Calculated properties

Compound	Space group	Method	Cohesive energy Ec [eV atom⁻¹]	Total density of states (TDOS) at EF [per eV per atom]
ZrGeSi	Cmcm	DFT-r2SCAN	5.37	0.215